Computed values

* SrCaAuZn (Amm2): r2SCAN meta-GGA Au 5d PDOS per atom integrated over occupied states 9.8, normalized first moment of the occupied Au 5d projected density of states about EF -4.83 eV, Zn 3d PDOS per atom integrated over occupied states 10, normalized first moment of the occupied Zn 3d projected density of states about EF -7.50 eV
* Pb2LaSbO6 (R-3): r2SCAN meta-GGA Pb 6s PDOS per atom integrated over occupied states 1.8, normalized first moment of the occupied Pb 6s projected density of states about the VBM -5.63 eV, Pb 6p PDOS per atom integrated over occupied states 0.9, normalized first moment of the occupied Pb 6p projected density of states about the VBM -2.51 eV, La 5d PDOS per atom integrated over occupied states 1.2, normalized first moment of the occupied La 5d projected density of states about the VBM -3.17 eV
* Ca8CuN2 (C2/m): r2SCAN meta-GGA Cu 3d PDOS per atom integrated over occupied states 9.9, normalized first moment of the occupied Cu 3d projected density of states about EF -3.06 eV, N 2p PDOS per atom integrated over occupied states 4.9, normalized first moment of the occupied N 2p projected density of states about EF -2.68 eV
* Na2Sr5Cl12 (C2/m, no. 12): r2SCAN+rVV10 Cl 3p PDOS per atom integrated over occupied states 5.8, normalized first moment of the occupied Cl 3p projected density of states about the VBM -1.56 eV
* CoNi2 (I41/amd, no. 141): r2SCAN meta-GGA Co 3d PDOS per atom integrated over occupied states 7.7, normalized first moment of the occupied Co 3d projected density of states about EF -3.12 eV, Ni 3d PDOS per atom integrated over occupied states 8.8, normalized first moment of the occupied Ni 3d projected density of states about EF -2.51 eV
* YMgNi (C2/m, no. 12): r2SCAN meta-GGA Y 4d PDOS per atom integrated over occupied states 2.4, normalized first moment of the occupied Y 4d projected density of states about EF -1.88 eV, Ni 3d PDOS per atom integrated over occupied states 9.0, normalized first moment of the occupied Ni 3d projected density of states about EF -1.82 eV
* Y2ScRh3 (P4/mmm): r2SCAN meta-GGA Y 4d PDOS per atom integrated over occupied states 2.0, normalized first moment of the occupied Y 4d projected density of states about EF -2.62 eV, Sc 3d PDOS per atom integrated over occupied states 1.7, normalized first moment of the occupied Sc 3d projected density of states about EF -2.58 eV, Rh 4d PDOS per atom integrated over occupied states 8.4, normalized first moment of the occupied Rh 4d projected density of states about EF -2.62 eV
* Sr2Cu3AuAl4 (P-4m2, no. 115): r2SCAN meta-GGA Cu 3d PDOS per atom integrated over occupied states 9.7, normalized first moment of the occupied Cu 3d projected density of states about EF -3.25 eV, Au 5d PDOS per atom integrated over occupied states 9.6, normalized first moment of the occupied Au 5d projected density of states about EF -5.50 eV, Al 3p PDOS per atom integrated over occupied states 2.6, normalized first moment of the occupied Al 3p projected density of states about EF -2.47 eV
* C7H5FO2 (P21/c): r2SCAN+rVV10 F 2p PDOS per atom integrated over occupied states 5.3, normalized first moment of the occupied F 2p projected density of states about the VBM -5.46 eV
* LaMg2Ga4 (Immm, no. 71): r2SCAN meta-GGA Ga 4p PDOS per atom integrated over occupied states 2.6, normalized first moment of the occupied Ga 4p projected density of states about EF -2.43 eV
* Hf2Ta2Ir (I4/mmm, no. 139): r2SCAN meta-GGA Hf 5d PDOS per atom integrated over occupied states 3.0, normalized first moment of the occupied Hf 5d projected density of states about EF -2.34 eV, Ta 5d PDOS per atom integrated over occupied states 4.1, normalized first moment of the occupied Ta 5d projected density of states about EF -1.61 eV, Ir 5d PDOS per atom integrated over occupied states 8.0, normalized first moment of the occupied Ir 5d projected density of states about EF -3.26 eV
* Ba2MgTe3O12 (R-3m, no. 166): r2SCAN meta-GGA Ba 5p PDOS per atom integrated over occupied states 6.0, normalized first moment of the occupied Ba 5p projected density of states about the VBM -11.58 eV, Te 5s PDOS per atom integrated over occupied states 0.7, normalized first moment of the occupied Te 5s projected density of states about the VBM -9.60 eV, Te 5p PDOS per atom integrated over occupied states 1.3, normalized first moment of the occupied Te 5p projected density of states about the VBM -5.66 eV
* LaPdP (P-6m2, no. 187): r2SCAN meta-GGA La 5d PDOS per atom integrated over occupied states 2.0, normalized first moment of the occupied La 5d projected density of states about EF -3.07 eV, La 4f PDOS per atom integrated over occupied states 0.2, normalized first moment of the occupied La 4f projected density of states about EF -2.23 eV, Pd 4d PDOS per atom integrated over occupied states 9.2, normalized first moment of the occupied Pd 4d projected density of states about EF -3.71 eV
* Rb2Tl2GeO4 (P21/m, no. 11): r2SCAN+rVV10 Ge 4s PDOS per atom integrated over occupied states 0.5, normalized first moment of the occupied Ge 4s projected density of states about the VBM -6.65 eV, Ge 4p PDOS per atom integrated over occupied states 1.0, normalized first moment of the occupied Ge 4p projected density of states about the VBM -3.70 eV, O 2p PDOS per atom integrated over occupied states 5.1, normalized first moment of the occupied O 2p projected density of states about the VBM -2.21 eV
* Sr2PdSn2 (C2/m): r2SCAN meta-GGA Pd 4d PDOS per atom integrated over occupied states 9.5, normalized first moment of the occupied Pd 4d projected density of states about EF -2.83 eV, Sn 5s PDOS per atom integrated over occupied states 1.6, normalized first moment of the occupied Sn 5s projected density of states about EF -7.09 eV, Sn 5p PDOS per atom integrated over occupied states 3.4, normalized first moment of the occupied Sn 5p projected density of states about EF -1.79 eV
* BaV2O2F8 (P-1, no. 2): r2SCAN+rVV10 Ba 5p PDOS per atom integrated over occupied states 6.0, normalized first moment of the occupied Ba 5p projected density of states about the VBM -8.58 eV, V 3d PDOS per atom integrated over occupied states 2.7, normalized first moment of the occupied V 3d projected density of states about the VBM -2.85 eV, O 2p PDOS per atom integrated over occupied states 4.4, normalized first moment of the occupied O 2p projected density of states about the VBM -1.12 eV
* Ba2V5O8(PO4)4 (Cm): r2SCAN+U Ba 5p PDOS per atom integrated over occupied states 5.9, normalized first moment of the occupied Ba 5p projected density of states about the VBM -11.59 eV, V 3d PDOS per atom integrated over occupied states 2.9, normalized first moment of the occupied V 3d projected density of states about the VBM -4.66 eV, P 3p PDOS per atom integrated over occupied states 1.0, normalized first moment of the occupied P 3p projected density of states about the VBM -6.71 eV
* Ti4MoGe3 (I4/mcm, no. 140): r2SCAN meta-GGA Ti 3d PDOS per atom integrated over occupied states 2.9, normalized first moment of the occupied Ti 3d projected density of states about EF -1.64 eV, Mo 4d PDOS per atom integrated over occupied states 5.3, normalized first moment of the occupied Mo 4d projected density of states about EF -2.54 eV, Ge 4s PDOS per atom integrated over occupied states 1.3, normalized first moment of the occupied Ge 4s projected density of states about EF -9.30 eV
* NbV14W (Cmmm): r2SCAN meta-GGA Nb 4d PDOS per atom integrated over occupied states 4.5, normalized first moment of the occupied Nb 4d projected density of states about EF -2.03 eV, V 3d PDOS per atom integrated over occupied states 4.0, normalized first moment of the occupied V 3d projected density of states about EF -1.43 eV, W 5d PDOS per atom integrated over occupied states 5.1, normalized first moment of the occupied W 5d projected density of states about EF -2.16 eV
* Sc3Ag3Ge2Si (P-62m, no. 189): r2SCAN meta-GGA Sc 3d PDOS per atom integrated over occupied states 1.9, normalized first moment of the occupied Sc 3d projected density of states about EF -2.21 eV, Ag 4d PDOS per atom integrated over occupied states 9.7, normalized first moment of the occupied Ag 4d projected density of states about EF -5.70 eV, Ge 4s PDOS per atom integrated over occupied states 1.5, normalized first moment of the occupied Ge 4s projected density of states about EF -9.18 eV
* Y2HfS5 (Cmcm, no. 63): r2SCAN+rVV10 Y 4d PDOS per atom integrated over occupied states 1.7, Hf 5d PDOS per atom integrated over occupied states 2.5, S 3p PDOS per atom integrated over occupied states 4.7, normalized first moment of the occupied S 3p projected density of states about the VBM -2.18 eV
* ThNi2Ge2 (I4/mmm, no. 139): r2SCAN meta-GGA Th 6d PDOS per atom integrated over occupied states 2.9, normalized first moment of the occupied Th 6d projected density of states about EF -2.90 eV, Th 5f PDOS per atom integrated over occupied states 0.5, normalized first moment of the occupied Th 5f projected density of states about EF -2.01 eV, Ni 3d PDOS per atom integrated over occupied states 8.9, normalized first moment of the occupied Ni 3d projected density of states about EF -2.01 eV
* Ba2SmInTe5 (Cmc21): r2SCAN+rVV10 Ba 5p PDOS per atom integrated over occupied states 6.0, normalized first moment of the occupied Ba 5p projected density of states about the VBM -12.96 eV, Sm 5d PDOS per atom integrated over occupied states 1.9, In 5s PDOS per atom integrated over occupied states 1.1, normalized first moment of the occupied In 5s projected density of states about the VBM -5.97 eV, In 5p PDOS per atom integrated over occupied states 1.8
* YMg2Cr3S8 (R-3m, no. 166): r2SCAN meta-GGA Y 4d PDOS per atom integrated over occupied states 1.8, Cr 3d PDOS per atom integrated over occupied states 4.6, normalized first moment of the occupied Cr 3d projected density of states about the VBM -1.89 eV, S 3p PDOS per atom integrated over occupied states 4.9, normalized first moment of the occupied S 3p projected density of states about the VBM -2.41 eV